{"compound": "MgPb3SnS5", "space_group": "R3m", "method": "PET-MAD-S 1.6 (machine-learned potential)", "bulk modulus B_0 [GPa]": 59}
{"compound": "Y5Zn2Bi", "space_group": "I4/mcm", "system": "neutral vacancy on the zinc sublattice, 32-atom cell, from the pure elements", "method": "r2SCAN", "E_f [eV]": 1.85}
{"compound": "AlB2-type scandium diboride", "space_group": "P6/mmm", "system": "phosphorus on the boron site, 1 in 16", "method": "HSE06", "density of states within about 0.4 eV of the Fermi energy [states/eV per atom]": 0.225}
{"compound": "Sc5Rh6Ga", "space_group": "Immm", "system": "(001) facet, 20.0 Å film", "method": "PBEsol", "density of states within about 0.2 eV of the Fermi energy [states/eV per atom]": 0.482}
{"compound": "L12 FePd3", "space_group": "Pm-3m", "system": "Ni substituting for Fe, 25% Ni", "method": "HSE06", "density of states within about 0.4 eV of the Fermi energy [states/eV per atom]": 0.493, "spin polarization around the Fermi energy [%]": -53.30, "cell spin magnetic moment [Bohr magnetons]": 15.75, "largest atomic spin magnetic moment [Bohr magnetons]": 3.827}
{"compound": "ZrTiTa2Si8", "space_group": "Amm2", "system": "neutral hydrogen in an interstitial position, 36-atom cell, from the pure elements", "method": "SCAN+rVV10", "remark": "doubtful: it includes the strain energy of another functional's geometry", "E_f [eV]": 1.16}
{"compound": "Na2MgSnSe4", "space_group": "I-4", "method": "HSE06", "calculated minimum direct band gap [eV]": 2.675}
{"compound": "Sr3PbTe4", "space_group": "Pmmm", "method": "r2SCAN", "lattice parameter a [Å]": 4.715, "b [Å]": 6.671, "c lattice constant [Å]": 9.441}
{"compound": "Mn2Fe5Ni7", "space_group": "P4/mmm", "system": "cobalt on the nickel site (site 1 of 4), 14.3% Co", "method": "PBEsol", "density of states within about 0.4 eV of the Fermi energy [states/eV per atom]": 1.054, "spin polarization around the Fermi energy [%]": 3.25, "cell spin magnetic moment [Bohr magnetons]": 17.83, "largest atomic spin magnetic moment [Bohr magnetons]": 2.550}
{"compound": "cesium nickel tribromide", "space_group": "P6_3/mmc", "system": "(11-20) facet, 14.8 Å film", "method": "HSE06", "calculated energy gap [eV]": 3.21}
{"compound": "NiCu8Al3", "space_group": "C2", "method": "r2SCAN+SOC", "density of states within about 0.4 eV of the Fermi energy [states/eV per atom]": 0.339}
{"compound": "K6Fe2O5", "space_group": "Cm", "system": "sulfur on the oxygen site (site 2 of 3), 1 in 10", "method": "PBEsol+U", "cell spin magnetic moment [Bohr magnetons]": 0.000, "largest atomic spin magnetic moment [Bohr magnetons]": 3.501}